DFT results

Within GGA-PBEsol, ordered Cs1.5Rb0.5PdH2 (Amm2, #38) is found to have a Debye temperature Θ_D from the average sound velocity of 118.7 K.
Within GGA-PBEsol, Cd2Zn3S2Se3 (Imm2) is found to have a Debye temperature Θ_D from the average sound velocity of 247.1 K.
Within LDA, ZnAl2HfN4 (I-42m, #121) is found to have a Debye temperature Θ_D from the average sound velocity of 501.5 K.
SiGe11 (C222, #21) was studied in GFN1-xTB (tight binding), where its Debye temperature Θ_D from the average sound velocity equals 308.2 K.
Within r²SCAN, MgBeSi2P4 (I-4) is found to have a Debye temperature Θ_D from the average sound velocity of 584.6 K.
Within SevenNet-0+D3(BJ) (machine-learned potential), BaSrCuAsO (Cm, #8) is found to have a Debye temperature Θ_D from the average sound velocity of 241.9 K.
Within GGA-PBEsol, NaAg2AlCl6 (R3) is found to have a Debye temperature Θ_D from the average sound velocity of 198.4 K.
Y3Ni3Sn (Cmcm, #63) was studied in GGA-PBEsol, where its Debye temperature Θ_D from the average sound velocity equals 257.7 K.
InB3SbAs3 (P1, #1) was studied in GGA-PBEsol, where its Debye temperature Θ_D from the average sound velocity equals 405.3 K.
When GeO2 (amorphous) is measured, the Debye temperature is 309 K (low-temperature limit). alpha-PbO2-type GeO2 (Pbcn, #60) was studied in GGA-PBEsol, where its Debye temperature Θ_D from the average sound velocity equals 727.9 K.
Within MACE-MPA-0 (machine-learned potential), CoNiCu (P3m1, #156) is found to have a Debye temperature Θ_D from the average sound velocity of 444.8 K.
TiV2Ga3 (Cmmm, #65) was studied in r²SCAN, where its Debye temperature Θ_D from the average sound velocity equals 466.3 K.